{"formula": "alpha-aluminum(III) oxide", "case": "vacancy on the Al sublattice adjacent to C replacing Al, q = +3, S = 5/2, approximately C1 symmetry", "xc": "HSE06", "total spin population on the Al atoms [electrons]": -0.09, "total spin population on the C atoms [electrons]": 0.00, "total spin population on the O atoms [electrons]": 5.09}